First-principles data

compound	space group	case	method	result
Ti2CrN3	Immm	+1.6% biaxial strain in the (001) plane	PBEsol	d_max from Cr to its first coordination shell 2.122 Å; out-of-plane strain normal to (001) -1.139 %
CsCrP2Te7	C2	-1% uniaxial strain along [100]	PBE	d_max from Cr to its first coordination shell 2.752 Å; average transverse strain 0.353 %
MnP-type CrP	Pnma	-1.5% biaxial strain in the (100) plane	PBE	d_max from Cr to its first coordination shell 2.389 Å; out-of-plane strain normal to (100) 1.137 %
InCrBr3	P21/c	-0.5% biaxial strain in the (001) plane	rev-vdW-DF2	d_max from Cr to its first coordination shell 2.566 Å; out-of-plane strain normal to (001) 0.574 %